{"compound": "monoclinic IGZO (InGaZnO4)", "space_group": "P2/m", "system": "vanadium dopant on a Ga site, Ga and Zn ordered in rows, charge +1, spin 1/2, about Cs symmetry, nucleus: In with 6 O at 2.14 to 2.22 Å, 3.63 Å from the atom with the most spin, mean of 2 alike", "method": "DD-PBE0 on HSE06 geometries", "remark": "the sign means little, as η is near 1", "quadrupole coupling eQVzz/h of ¹¹⁵In [MHz]": 149}